Calculations on ZrO2 (polar orthorhombic Pca2₁) doped with Ca on 6.25% of the cation sublattice and charge-balanced by vacancies on 3.12% of O sites ((001) film, biaxial strain ε = 0%, one quasi-random cation arrangement in a Zr30Ca2O62 cell) with r2SCAN+rVV10 (remark: the polar phase is strongly distorted) yield a mean Ca charge state from Bader partitioning, positive for electron loss of 1.60 e, a mean Zr charge state from Bader partitioning, positive for electron loss of 2.69 e and a mean O charge state from Bader partitioning, positive for electron loss of -1.35 e.